Computed values

BeSc2S4 (Pnma)
functional: r2SCAN
modulus of elasticity in shear: 43 GPa
Young modulus: 109 GPa

monoclinic Zn2(CO3)(OH)2 (P2_1/c)
functional: r2SCAN
modulus of elasticity in shear: 36 GPa
Young modulus: 95 GPa

triclinic Ac5Sb4F3 (P-1)
functional: r2SCAN
modulus of elasticity in shear: 31 GPa
Young modulus: 77 GPa

orthorhombic Pt2BiSb (Pbcm)
functional: r²SCAN+rVV10
modulus of elasticity in shear: 34 GPa
Young modulus: 93 GPa

monoclinic GdSc22AlTe12S24 (Pm)
functional: r²SCAN+rVV10
modulus of elasticity in shear: 33 GPa
Young modulus: 82 GPa

E-type Gd2Si2O7 (Pnma)
functional: r²SCAN+rVV10
modulus of elasticity in shear: 62 GPa
Young modulus: 157 GPa

trigonal V4Pd2C3 (P-3m1)
functional: LDA
modulus of elasticity in shear: 130 GPa
Young modulus: 335 GPa

HgMoSe2 (P-6m2)
functional: r²SCAN+rVV10
modulus of elasticity in shear: 20 GPa
Young modulus: 51 GPa

monoclinic La2YScO6 (P2_1/c)
functional: r2SCAN
modulus of elasticity in shear: 72 GPa
Young modulus: 187 GPa

Lu2Ti2N3 (R-3m)
functional: r2SCAN
modulus of elasticity in shear: 122 GPa
Young modulus: 301 GPa

KCr20S32 (P2/m)
functional: r2SCAN
modulus of elasticity in shear: 32 GPa
Young modulus: 81 GPa

cubic Tb5Mg24 (I-43m)
functional: r2SCAN
modulus of elasticity in shear: 23 GPa
Young modulus: 58 GPa

aragonite CaCO3 (Pnma)
functional: r2SCAN
modulus of elasticity in shear: 39 GPa
Young modulus: 99 GPa
expt.: shear modulus = 39 GPa (aragonite), Young's modulus = 92.6 GPa (aragonite)

orthorhombic Ca2CrTc2O12 (Pbcn)
functional: r2SCAN
modulus of elasticity in shear: 8 GPa
Young modulus: 20 GPa

tetragonal Cu3Mg2In3Si4S16 (P-4)
functional: r2SCAN
modulus of elasticity in shear: 22 GPa
Young modulus: 56 GPa

orthorhombic LaV3O9 (C222_1)
functional: r2SCAN
modulus of elasticity in shear: 19 GPa
Young modulus: 50 GPa

monoclinic KNaBaCu4O8 (P2_1/m)
functional: r²SCAN+U
modulus of elasticity in shear: 24 GPa
Young modulus: 63 GPa

tetragonal Ir2ZrAl (P4/mmm)
functional: r2SCAN
modulus of elasticity in shear: 102 GPa
Young modulus: 265 GPa

triclinic PbCr2Sn3O8(PO4)4 (P1)
functional: r²SCAN+rVV10
modulus of elasticity in shear: 31 GPa
Young modulus: 76 GPa

monoclinic Sr12CoMo11O48 (C2)
functional: r²SCAN+U
modulus of elasticity in shear: 35 GPa
Young modulus: 90 GPa

tetragonal CaCoPt4AuSn (P4/mmm)
functional: r2SCAN
modulus of elasticity in shear: 60 GPa
Young modulus: 158 GPa

rhombohedral CsNi27Ge9Te18 (R3m)
functional: r²SCAN+rVV10
modulus of elasticity in shear: 10 GPa
Young modulus: 26 GPa

tetragonal OsIr (P4/mmm)
functional: r2SCAN
modulus of elasticity in shear: 262 GPa
Young modulus: 645 GPa

monoclinic K2Ti3O6 (P2_1/m)
functional: r2SCAN
modulus of elasticity in shear: 39 GPa
Young modulus: 101 GPa